Simulation summary

Q: What does PBE hop and exchange barriers with kinetic Monte Carlo give for Pd on Pd(100), at 390 K and 0.3 ML/s?
A: The atoms swapped into the seed is 0.0 %.